Calculated properties

crystal	space group	case	method	remark	result
α-alumina	-	interstitial N, charge 0, spin 1/2, about C1 symmetry, nucleus: Al with 6 O at 1.72 to 1.98 Å, 2.51 Å from the atom with the most spin	hybrid DFT (HSE06)	-	e²qQ/h of ²⁷Al -15.5 MHz; EFG asymmetry parameter η 0.27; N↑ − N↓ in the atom's Voronoi cell 0.004 electrons; s contribution to the site's PAW-sphere spin magnetisation 0.001 electrons; net p-electron spin within the atom's projector augmented-wave sphere 0.002 electrons; N_d↑ − N_d↓ in the atom's PAW sphere 0.003 electrons
an adatom of Zr on free-standing monolayer 2H-WS2	-	-	r2SCAN+rVV10	the same atoms are lower as another defect; such values missed their lab check	transition level ε(+/0) measured from the VBM 1.25 eV; transition level ε(+/0) measured down from the CBM 0.72 eV; defect level ε(+1/0) with respect to the vacuum level -4.70 eV; transition level ε(0/-) measured from the VBM 2.29 eV; transition level ε(0/-) measured down from the CBM -0.32 eV; defect level ε(0/-1) with respect to the vacuum level -3.66 eV
BH3 adsorbed on bare C54-TiSi2(001)	-	coverage 0.64 per nm², intact	RPBE	not checked against measurements; the thin slab distorts; the surface is metastable, as it has a lower form; a bond of the surface opens	ΔE_ads relative to ½ B2H6(g) -0.73 eV
neutral loss of OH on electron ionization of gaseous Ti(OH)4 (products: Ti(OH)3⁺ + OH + 2 e⁻)	-	-	r2SCAN-D4//ωB97X-D3(BJ)	not checked against measurements	thermodynamic threshold energy at 0 K 11.79 eV
bare (110) face of tungsten	-	WCl5 adsorbed on a full inhibitor layer of butanethiol (bound by BuSH → C4H9* + S* + ½ H2; 2.7 per nm²), 1.48 nm² cell	transition-state theory on rev-vdW-DF2//r2SCAN+rVV10	not checked against measurements; it binds more strongly between the inhibitors; the adsorbed precursor is ionized, so this holds only at about one per cell; with estimated vibrations	Arrhenius E_a for molecular desorption at 400 °C 1.14 eV; base-10 logarithm of the rate constant for desorption of the intact molecule in s⁻¹ at 250 °C 5.9; base-10 logarithm of the rate constant for desorption of the intact molecule in s⁻¹ at 400 °C 8.4; base-10 logarithm of the rate constant for desorption of the intact molecule in s⁻¹ at 550 °C 10.0
InAs	F-43m	Si on In's site at the intrinsic stacking fault on (111), charge +1	r2SCAN (VASP)	-	Q_Bader(Si), site nearest the fault plane 1.1 e; distance from Si on the site closest to the fault plane to its nearest As neighbor 2.418 angstrom; off-center displacement of Si at the site closest to the fault plane 0.01 angstrom; silicon Bader net charge away from the fault (bulk-like site) 1.1 e; shortest nearest-neighbour distance d(Si–As) at a site remote from the fault 2.420 angstrom; off-site shift Δr(Si) at a site remote from the fault 0.00 angstrom
4H-silicon carbide	-	defect pair of a vacant C site and O substituting for C, 4H polytype, charge +1, spin 1/2, on the hexagonal site of C and the quasi-cubic site of C, about Cs symmetry, nucleus: C with 4 Si at 1.86 to 1.90 Å, 1.89 Å from the atom with the most spin, mean of 2 alike	PBEsol on HSE06 geometries	-	isotropic ¹³C hyperfine coupling constant 5.72 MHz; anisotropic ¹³C HFC A_aniso (A∥ = A_iso + 2A_aniso) 1.86 MHz; N↑ − N↓ in the atom's Voronoi cell 0.018 electrons
amorphous In-Ga-Zn oxide (In:Ga:Zn = 5:1:6)	-	In atom (with a share of the trapped electrons; neighbours O at 2.17, 2.18, 2.21 and 2.52 Å; nearest metal Zn at 2.73 Å; 3.26 Å from the defect) at interstitial H (charge -1; as a hydroxyl; nearest metals Zn at 2.3 Å, In at 2.6 Å, In at 2.8 Å, Zn at 2.9 Å and In at 2.9 Å)	DFT (r2SCAN)	not checked against measurements; a learned potential made the glass; it may ionize in a larger cell; metals trap two of the electrons, and in HSE06 such forms are almost never as stable as charge +1; without the cell's charged background, about 0.2 eV higher per unit of positive charge; with the core hole its sign may differ	In 1s XPS binding energy shift (initial-state approximation) referenced to the mean of all In sites in the defect-free film -0.06 eV; initial-state In 1s core-level shift (CLS) from the same atom's binding energy in the pristine structure -0.01 eV
gas-phase reaction Ir(C5Me5)(CO)2 + H2 → IrH(CO)2 + C5Me5H	-	-	transition-state theory on ωB97M-V//PBE0-D3(BJ)	not checked against measurements; the saddle lies below the separated products; oxidative addition wasn't searched	common logarithm of the pseudo-unimolecular rate constant in s⁻¹ at 200 °C with the co-reactant at 100 Pa -14.3; common logarithm of the pseudo-unimolecular rate constant in s⁻¹ at 300 °C with the co-reactant at 100 Pa -11.1; common logarithm of the pseudo-unimolecular rate constant in s⁻¹ at 400 °C with the co-reactant at 100 Pa -8.9
elementary step Al(CH3)Br2* + * → Al(CH3)Br* + Br* on Mo(111)	-	-	harmonic transition-state theory on RPBE//rev-vdW-DF2	-	base-10 logarithm of the forward reaction rate constant in s⁻¹ at 200 °C 10.8; base-10 logarithm of the forward reaction rate constant in s⁻¹ at 300 °C 11.0; base-10 logarithm of the forward reaction rate constant in s⁻¹ at 400 °C 11.2; 300 °C reverse rate constant per site at unit coverages, log10(k/s⁻¹) 8.1; common logarithm of the reaction probability per molecule striking the surface from the gas at 300 °C 0.0
a-SiO2 (4.1 OH/nm²)	-	reaction O-H* + WCl5 → O-WCl4* + HCl at a full inhibitor layer of bis(dimethylamino)dimethylsilane (bound by SiMe2(NMe2)2 + H* → SiC4H12N* + C2H7N; 2.1 per nm²), 1.45 nm² cell	r2SCAN+rVV10	not checked against measurements; one patch of a glass that a learned potential made; the slab has a lower form	ΔE_rxn (separated reactants → adsorbed products) -0.15 eV; reaction energy from the separated reactants to the separated products 0.27 eV
slab model of the orthorhombic Pca21 Hf0.5Zr0.5O2 (001) surface (free-standing, 6 cation layers)	-	polar axis c, Hf and Zr in alternate planes, at +3% biaxial strain, with 1 × (OH⁻ added on the positive face and H⁺ added on the negative face) per 28 Å² cell	r2SCAN+rVV10	not checked against measurements	expansion (+) or contraction (−) of the 1–2 cation layer spacing relative to bulk (numbering starts at the face the polarization points toward) -5.6 %; expansion (+) or contraction (−) of the 2–3 cation layer spacing relative to bulk (numbering starts at the face the polarization points toward) -1.4 %; expansion (+) or contraction (−) of the 3–4 cation layer spacing relative to bulk (numbering starts at the face the polarization points toward) -1.3 %; expansion (+) or contraction (−) of the 4–5 cation layer spacing relative to bulk (numbering starts at the face the polarization points toward) 1.8 %; expansion (+) or contraction (−) of the 5–6 cation layer spacing relative to bulk (numbering starts at the face the polarization points toward) -2.6 %
amorphous SiO2 (OH/Si = 1/6, modeled as Si36O75H6)	-	reaction Si-O + NH3 → Si-NH2 + H-O of one molecule with one Si-O bond, at one 1.62 Å bond picked for a low product, with the attacked Si bonded to 4 O, and the leaving O to 2 Si at an angle of 152° to the bond	rev-vdW-DF2 on r2SCAN+rVV10 geometries	barely checked against measurements; the glass is a bond-switching model; probably about 0.2 eV too low, to judge by coupled cluster on molecules	transition-state energy relative to the gas-phase molecule and pristine glass 0.59 eV; E_a (from the molecule's lowest state next to the bond) 1.35 eV
cubic aluminum	Fm-3m, cubic	free-standing (100) nanofilm (thickness 1.2 nm), 6 atomic layers, 300 K, current along [011]	RPBE on rescaled r2SCAN geometries	not checked against measurements	ballistic conductance divided by width (G_b/W) 22.1 G₀/nm; ballistic conductance normalised to cross-sectional area 1.41 ×10¹⁵ S/m²; ballistic conductance per unit area relative to bulk 0.976; ratio of electrical conductivity to that of the bulk for a common constant relaxation time 0.894
unsupported 3-cation-layer HfO2 (111) slab cleaved from the centrosymmetric orthorhombic Pbcn phase	-	indexed on a 4.9 × 5.7 × 5.2 Å cell, bare	one-shot HSE06 on r2SCAN+rVV10 orbitals and geometries	not checked against measurements; it may have no barrier to the lower form; only metastable; the k-mesh can miss a band edge	electron affinity from the bulk CBM, averaged over both surfaces 1.99 eV
monoclinic IGZO	P2/m, monoclinic	Pt substituting for Ga, Ga and Zn ordered in rows, charge +2, spin 1/2, about C1 symmetry, nucleus: Pt with 5 O at 1.85 to 2.03 Å, part of the defect and with the most spin	r2SCAN on HSE06 geometries	-	N↑ − N↓ in the atom's Voronoi cell 0.412 electrons
the reaction CH2CHCH2* + O* → CH2CHCH* + OH* on Rh(211)	-	-	rev-vdW-DF2	not checked against measurements	Δ_rE for separately adsorbed species 0.15 eV
clean Si(001)-2×1	-	reaction AsH3(g) → AsH2* + H* (dissociative adsorption) at neighbouring atoms of two dimers in one row (bare Si and bare Si), 2.36 nm² cell	RPBE//r2SCAN+rVV10	not checked against measurements	pre-reaction adsorption energy, negative when bound -0.43 eV
amorphous In-Ga mixed oxide with a molar In-to-Ga ratio of 1:5	-	Ga atom (bonded to 4 O; 3.86 Å from the defect) at an O vacancy holding one H (charge -1; as H on metal; the missing O was bonded to 1 In and 3 Ga; nearest metals Ga at 1.5 Å, Ga at 2.1 Å, Ga at 2.1 Å, In at 2.3 Å and In at 3.5 Å)	HSE06 on r2SCAN geometries	such values missed their lab check; a learned potential made the glass; metals trap two of the electrons, and in HSE06 such forms are almost never as stable as charge +1	⁷¹Ga quadrupole coupling constant (C_Q) 25.0 MHz
hexagonal KSn2	P6_3/mmc, hexagonal	r2SCAN structure	r2SCAN + spin-orbit coupling	-	product of bulk resistivity and electron mean free path for current along a, with constant mean free path 16.6 ×10⁻¹⁶ Ω m²; ρ₀λ product along c (constant mean free path approximation) 19.2 ×10⁻¹⁶ Ω m²; resistivity-mean free path product ρλ in the constant-λ approximation (from the orientationally averaged conductivity) 17.4 ×10⁻¹⁶ Ω m²
isolated TiO2(100) slab of 8 cation layers cleaved from bulk anatase (I41/amd)	-	2×1 cell, with 4 × (O replaced by NH) on each face per 72 Å² cell	one-shot HSE06 on r2SCAN+rVV10 orbitals and geometries	not checked against measurements; sensitive to the arrangement of H; one-shot gaps come out too wide in this compound; the k-mesh can miss a band edge	χ (mean of both faces) 3.17 eV; calculated bandgap energy (counting any surface states) 3.38 eV
gaseous LaHCl2	-	name: dichlorohydridolanthanum	ωB97M-V//ωB97X-D3(BJ)	-	change in cation energy upon geometry optimization from the neutral structure -0.74 eV; anion relaxation energy (E_relaxed − E_neutral geometry) -0.08 eV
InCl3* on bixbyite In2O3(111) fluorinated to 10.1 F per nm²	-	coverage 0.56 per nm², intact	ωB97M-V//r2SCAN+rVV10	not checked against measurements; one of several forms of this termination; counts from the monomer, though the vapour can be largely dimers; a bond of the surface opens	E_slab+ads − E_slab − E_ads,free -2.40 eV
Sc + Pt system (two neutral atoms in free space)	-	lowest electronic state found, spin-unrestricted	scalar-relativistic r2SCAN	-	expectation value of S² at a separation of 0.7 Å 0.77; expectation value of S² at a separation of 0.8 Å 0.76; expectation value of S² at a separation of 0.9 Å 0.76; expectation value of S² at a separation of 1 Å 0.76; expectation value of S² at a separation of 1.1 Å 0.76; expectation value of S² at a separation of 1.2 Å 0.76
the reaction Ir(acac)2* + H* → Ir(acac)* + Hacac* on Ir(211)	-	Hacac: acetylacetone (enol), acac: acetylacetonate	harmonic transition-state theory on rev-vdW-DF2	this method missed its lab check on barriers; the path may rise further; a lower path, on which other bonds change too, may exist; the barrier may be far too high, as the path may not begin at the reactant's lowest pose; only an estimate, as no saddle converged	log10 of the forward rate coefficient in s⁻¹ per surface site at 200 °C, for unit coverages of the reactants -9.6; log10 of the forward rate coefficient in s⁻¹ per surface site at 300 °C, for unit coverages of the reactants -5.8; log10 of the forward rate coefficient in s⁻¹ per surface site at 400 °C, for unit coverages of the reactants -3.1; 300 °C reverse rate constant per site at unit coverages, log10(k/s⁻¹) -3.3
gas-phase dissociation Ru(allyl)Br⁺ → Ru(allyl) + Br⁺	-	-	ωB97M-V//ωB97X-D3(BJ)	not checked against measurements; a ground state's spin is unsure	energy change on dissociation at 0 K 7.30 eV
AlH(N(CH3)2)2 adsorbed at the Al3Sc(111) facet with mixed aluminum and scandium termination	-	-	RPBE//rev-vdW-DF2	the same calculation in rev-vdW-DF2 missed its lab check on binding energies	ΔG_ads (harmonic approximation, 200 °C, 10 Pa) 0.50 eV; ΔG_ads (harmonic approximation, 300 °C, 10 Pa) 0.78 eV; ΔG_ads (harmonic approximation, 400 °C, 10 Pa) 1.07 eV
conversion of the ring species cyclo[C(CC)CCHCCHCH]* to cyclo[C(CC)CCCCHCH]* with release of H* onto Ru(10-11)	-	-	RPBE//rev-vdW-DF2	-	activation energy from the adsorbed reactant 1.06 eV
aqueous species Sn(OH)3(H2O)3⁺	-	octahedral, singlet	B3LYP-D4/C-PCM with 12 explicit outer waters	a structure keeps a stray imaginary mode	average Sn–O(hydroxide) bond length 2.034 angstrom; ⟨r(Sn–OH2)⟩ 2.163 angstrom; average number of hydrogen bonds donated to outer-sphere water molecules 8.7; average number of H-bonds accepted from outer-shell waters 5
β-gallium oxide	C2/m, monoclinic	As substituting for O, charge 0, spin 1/2, on the O site with 3 Ga at a mean 1.91 Å, about Cs symmetry, nucleus: Ga with 3 O at 1.83 to 1.84 Å and 1 As at 2.26 Å, 2.26 Å from the atom with the most spin	hybrid DFT (HSE06)	this charge is never the stable one; the isotropic part lacks core polarization	⁶⁹Ga principal hyperfine coupling constant (smallest in magnitude) -50.0 MHz; intermediate-magnitude principal value of the ⁶⁹Ga hyperfine tensor -59.5 MHz; ⁶⁹Ga A-tensor eigenvalue of largest magnitude -63.1 MHz
model native oxide of W: a-WO3, 4.1 OH nm⁻²	-	trichloro(cyclopentadienyl)hafnium adsorbed, 1.46 nm² cell, gas at 10 Pa	transition-state theory on rev-vdW-DF2//r2SCAN+rVV10	not checked against measurements; one patch of a glass that a learned potential made	common logarithm of the fraction of sites occupied by the intact molecule at equilibrium at 250 °C, disregarding reactions -5.5
amorphous MoO3 with 4.1 OH per nm² (a model of molybdenum's native oxide)	-	reaction MoCl5 → MoCl4* + Cl* at a full inhibitor layer of butanethiol (bound by BuSH + OH* → C4H9S* + H2O; 4.1 per nm²), less one molecule per cell,, 1.46 nm² cell, gas at 10 Pa	transition-state theory on r2SCAN+rVV10	not checked against measurements; a structure isn't fully relaxed; from a constrained structure, not a true saddle; may be too low, as electrons probably enter the slab's coarsely sampled conduction band; one patch of a glass that a learned potential made; with estimated vibrations	log10(ν / s⁻¹) of the reaction out of the adsorbed state at 400 °C 13.6; log k (base 10, k in s⁻¹) for the surface reaction from the adsorbed state at 400 °C 6.6